[r2SCAN+rVV10//rev-vdW-DF2] the reaction CH3C(O)CHC(CH2)O* → CH3C(O)CHCCH2* + O* on Si-terminated IrSi(011) (axes b < a < c) precovered with 15.3 Si per nm², 1.57 nm² cell (remark: the same calculation in rev-vdW-DF2 missed its lab check on clean surfaces' barriers; the barrier may be too high, as the path starts above the reactants' lowest state; the surface itself rearranges; the layer is metastable): energy of the transition state less that on the clean surface, both relative to the gas = -0.20 eV
[r²SCAN] amorphous multicomponent oxide with In, Ga and Zn cations in a mole ratio of 3:2:1, O atom (bonded to 2 In, 1 Ga and 1 Zn at 1.87 to 2.20 Å), defect-free, melt-quenched sample 8 (remark: such values missed their lab check; a learned potential made the glass): quadrupole coupling C_Q of ¹⁷O = -2.78 MHz, field-gradient asymmetry η = 0.78
[r2SCAN ΔSCF] bixbyite In2O3 (Ia-3), Al_In–W_In, charge +3, on the In site with 6 O at 2.13 to 2.23 Å, atom: Al with 5 O at 1.82 to 2.00 Å, part of the defect (remark: such values missed their lab check, which had only other elements): core-level Al 2p binding-energy shift (relative to Al on In's site at charge 0) = 0.97 eV, initial-state part of the Al 2p shift (relative to Al on In's site at charge 0) = 0.95 eV, final-state (screening) part of the Al 2p shift (relative to Al on In's site at charge 0) = 0.02 eV
[r2SCAN+rVV10 on r2SCAN geometries] amorphous SiO2 surface with a free OH density of 1.4 nm⁻², one impact of a neutral 5 eV F atom, incident along the normal, aimed at a point 0.1 Å from the highest Si atom, on a line that passes 1.28 Å from O at the top and 1.96 Å from H 0.1 Å above the top, slab at 0 K (remark: not checked against measurements; one trajectory, not a mean; a learned potential made the glass): lasting energy change (of the relaxed slab holding the F and whatever left it, at rest, over the untouched slab and the free projectile) = -1.20 eV
[HSE06] interstitial oxygen near the interface between amorphous ZrO2 and the underlying amorphous Al2O3, 1.5 Å deep in a-Al2O3 from interface 1, coordination 1 Al + 3 Zr (q = +2), 3 Al + 1 Zr (q = -2) (remark: one site in one model; a metastable level; the glass itself may hold the carrier; the defect moves or rebonds away from this site; its depth differs with its charge; this method missed its lab check): transition level above valence band of amorphous ZrO2 (+1/0) = 0.58 eV, transition level below conduction band of amorphous ZrO2 (+1/0) = 4.48 eV, transition level above valence band of amorphous Al2O3 (+1/0) = 0.58 eV, transition level below conduction band of amorphous Al2O3 (+1/0) = 4.86 eV
[r²SCAN] amorphous Ta3N5 with one added Mo atom, charge state q = 0, lowest-energy site per supercell, averaged over supercells (remark: not checked against measurements; a learned potential made the glass; charge or spin leaves the guest in some cells): solution energy (against bulk Mo) = -0.31 eV, solution energy (against a free Mo atom) = -5.93 eV
[RPBE on PBEsol geometries] Rh (Fm-3m), Rh-site Y impurity at the edge dislocation (b = 1/2⟨110⟩), slip vector 1/2⟨110⟩ on (111), line sense along ⟨112⟩, one defect per 9.3 Å of dislocation length (remark: the same calculation in r2SCAN missed its lab check in other metals): binding energy to the dislocation (positive if they attract) = 1.12 eV
[r2SCAN+rVV10] a bilayer of SnSSe (Se-Sn-S from the bottom) on ZrSe2 in AbC BaC stacking, sites lettered from the bottom, anions in capitals, strained to a common lattice (remark: not checked against measurements): valence band maximum relative to the vacuum above (at Γ) = -6.257 eV, share of the valence band maximum on layer 1 from the bottom = 99 %, share of the valence band maximum on layer 2 from the bottom = 1 %, conduction band minimum relative to the vacuum above (at M) = -5.599 eV, share of the conduction band minimum on layer 1 from the bottom = 74 %, share of the conduction band minimum on layer 2 from the bottom = 26 %
[r²SCAN] amorphous gallium zinc oxide with an atomic Ga:Zn ratio of 1:1, O atom (bonded to 1 Ga and 3 Zn; to 1 Ga and 2 Zn without the defect; 3.15 Å from the defect) at interstitial H (charge -1; as H on metal; nearest metals Zn at 1.6 Å, Zn at 1.7 Å, Ga at 2.8 Å, Ga at 3.3 Å and Zn at 3.4 Å) (remark: such values missed their lab check; a learned potential made the glass; usually not the lowest form at this charge; includes a lasting rearrangement of the glass; the sign means little, as η is near 1): quadrupole coupling C_Q of ¹⁷O = -2.84 MHz, field-gradient asymmetry η = 1
[PBE0-D3(BJ)/SMD//B3LYP-D4] H3PO4-induced splitting of TaO(OH)2-OTaO(OH)2 (Ta2O5 model cluster) at its Ta–O bond under aqueous conditions, no further explicit waters, etchant at 1 mol/L, an alternative to the lowest path found, a path on which the metal first binds the new group (remark: this method missed its lab check; the metal has fewer neighbors than in many solids, so may react far more easily than its film; the metal may hold too few waters; ωB97M-V's barriers on metals are below measured ones; forms with a further bridge, which can be much lower, were left out): Gibbs energy barrier at 25 °C (largest rise from the reactants or any minimum reached first) = 69.8 kJ/mol
[HSE06] vacancy on a Ge site near the interface of pseudomorphic Ge on (001) Si, depth 8.0 Å in Ge (interface 1), site coordinated by 4 Ge (remark: one site in one model; this method missed its lab check): vertical level above valence band of Ge (charge 0 to -1) = 0.18 eV, relaxation energy after the vertical transition (charge 0 to -1) = 0.11 eV, vertical level above valence band of Ge (charge -1 to 0) = -0.02 eV, relaxation energy after the vertical transition (charge -1 to 0) = 0.10 eV, mass-weighted displacement ΔQ between the charge states (0/-1) = 3.0 amu^½ Å
[r2SCAN with a full core hole] amorphous In-Zn oxide (In:Zn = 1:5), O atom (neighbours Zn at 1.97 Å (which has 4 O), Zn at 2.01 Å (4 O), Zn at 2.01 Å (4 O), Zn at 2.10 Å (4 O); 2.02 Å from the defect) at an O vacancy (charge +2; the missing O was bonded to 4 Zn; nearest metals Zn at 1.9 Å, Zn at 2.0 Å, Zn at 2.1 Å, Zn at 2.9 Å and Zn at 3.3 Å) (remark: such values missed their lab check; a learned potential made the glass): shift of the onset of the O K-edge absorption (relative to the same atom without the defect) = 0.48 eV, shift of the centroid of the O K-edge absorption (relative to the same atom without the defect) = -0.16 eV